At the r2SCAN+D3(BJ) level, Hf$_4$Te$_3$SH$_4$Br$_4$ (space group R3m, no. 160) shows an electron effective mass of 0.59 m_e. At the DFT-LDA level, the La$_2$Ni$_4$P$_3$(100) surface (space group I-4m2, no. 119) (7.9 Å film) (remark: doubtful: it includes the strain energy of another functional's geometry) shows a surface energy of 1.74 J/m2. At the r2SCAN meta-GGA level, the MgZrPd$_2$(110) surface (space group Fm-3m, no. 225) (11.4 Å film) shows a surface energy of 1.42 J/m2. According to DFT (PBEsol), the Sr$_2$AlO$_4$(100) surface (space group I4/mmm, no. 139) (9.4 Å film) has a density of states within about 0.2 eV of the Fermi level of 0.950 states/eV per atom. At the DFT (PBEsol) level, the (100) surface of BaGa4 (space group I4/mmm) (9.1 Å film) shows a work function of 3.60 eV. According to MACE-MPA-0 (machine-learned potential), Ta4Nb3WIr2 (space group Amm2) has a volume of 17.1 Å³/atom. At the DFT (PBEsol) level, a neutral V vacancy (site 4 of 4) in V8GaC4 (space group P-1) (26-atom cell, from the pure elements) shows a formation energy of 4.08 eV. At the G0W0+BSE level, RbHI$_2$ (space group I4/mcm, no. 140) shows a binding energy of the lowest direct exciton of 0.707 eV and a refractive index at 589 nm with excitons of 1.948. At the DFT (PBEsol) level, an antimony substitutional on tin (site 1 of 2) in Au$_3$In$_4$Sn$_2$ (space group P3m1, no. 156) (1 in 8) shows a density of states within about 0.4 eV of the Fermi level of 0.353 states/eV per atom. According to MACE-MPA-0 (machine-learned potential), a lithium substitutional on tin in α-PbO2-type SnO$_2$ (space group Pbcn, no. 60) (1 in 16) has a substitution energy of 4.34 eV. At the HSE06 hybrid DFT level, the MgBe$_2$P$_2$(11-20) surface (space group P-3m1, no. 164) (5.4 Å film) shows an ionization potential of 5.45 eV. According to DFT (PBEsol), the Si$_7$C(100) surface (space group I-42m, no. 121) (10.3 Å film) has a surface energy of 1.71 J/m2. At the r2SCAN meta-GGA level, a sheet of NiTa2F12 (space group P-1) (2 layers) shows a magnetic moment of 0.13 μB/atom. At the DFT (PBEsol) level, Ce2Co3IrB4C2 (space group C222) shows a density of states within about 0.4 eV of the Fermi level of 0.912 states/eV per atom and an energy of mixing from CeIr2B2C and CeCo2B2C in the I4/mmm structure of -3.094 meV/atom. According to DFT (PBEsol), TaMoRuCoRh$_4$ (space group Amm2, no. 38) has a density of states within about 0.4 eV of the Fermi level of 0.741 states/eV per atom and an energy of mixing from TaMoRuCo5 and TaMoRuRh5 in the Amm2 structure of 17.79 meV/atom. According to r2SCAN+D3(BJ)-ATM, a neutral Pt vacancy (site 2 of 3) in Sr2Pt4GaAl3 (space group P-4m2) (30-atom cell, from the pure elements) has a formation energy of 1.99 eV. At the HSE06 hybrid DFT level, the (010) surface of Ag2GeS2Te (space group Imm2) (11.9 Å film) shows a mean distance to the nearest neighbour of 2.370 Å, a distance between the film's outermost nuclei of 9.939 Å and a shortest distance between two atoms of 2.173 Å. According to GFN1-xTB (tight binding), InAlP2 (space group Cm) has a volume of 23.7 Å³/atom. According to MACE-MPA-0 (machine-learned potential), LaSc3O6 (space group R3) has a formation energy of -3.63 eV/atom. At the DFT (PBEsol) level, MgIn$_2$Ga (space group F222, no. 22) (remark: doubtful: the cell and its end members may not have kept one structure) shows an energy of mixing from In3Ga and Mg3Ga in the I4/mmm structure of -49.20 meV/atom. According to HSE12, AgMnSnSe$_4$ (space group Imma, no. 74) has a largest spin moment on one atom of 4.015 μB. At the HSE06 hybrid DFT level, a bismuth substitutional on silicon (site 1 of 3) in VNi$_2$Si$_3$ (space group P-4m2, no. 115) (8.33% Bi) (remark: doubtful) shows a net spin moment of the cell of 7.379 μB and a largest spin moment on one atom of 1.687 μB. At the HSE06 hybrid DFT level, the inverse Heusler Mn$_2$CoGa(110) surface (6.0 Å film) shows a density of states within about 0.2 eV of the Fermi level of 0.274 states/eV per atom, a spin polarisation near the Fermi level of 22.67 % and a largest spin moment on one atom of 3.978 μB. At the DFT (PBEsol) level, ilmenite-type CuVO3 (space group R-3) shows a calculated band gap of 0.65 eV. At the r2SCAN meta-GGA level, the (010) surface of V3C (space group Pnma) (6.5 Å film) shows a density of states within about 0.2 eV of the Fermi level of 0.733 states/eV per atom. At the r2SCAN meta-GGA level, LaRhAl$_4$Si$_2$ (space group P4/mmm, no. 123) shows a density of states within about 0.4 eV of the Fermi level of 0.287 states/eV per atom. At the HSE06 hybrid DFT level, the Mn$_2$VS$_4$(110) surface (space group C2/m, no. 12) (9.2 Å film) shows a calculated band gap of 0.00 eV. At the HSE06 hybrid DFT level, the Y$_2$PdGa$_2$(010) surface (space group C2/m, no. 12) (4.3 Å film) shows a calculated band gap of 0.00 eV. At the MACE-MPA-0 (machine-learned potential) level, Ba6PdAg5 (space group Cmmm) shows a lowest optical phonon at the zone centre (negative if imaginary) of 30.00 cm⁻¹. According to HSE06 hybrid DFT, a (010) surface slab of Mg$_3$In$_2$Ga (about 14 Å thick ({110} on the underlying tetragonal axes), with Ge for the outermost Ga) has a calculated band gap of 0.00 eV. At the HLE16 level, the (100) surface of ScTaCo2Bi2 (space group Pmn21) (8.6 Å film) shows a calculated smallest direct gap of 0.285 eV. At the HSE06 hybrid DFT level, the wolframite-type FeMoO4(001) surface (t_film = 4.9 Å) shows an ionization potential of 6.54 eV.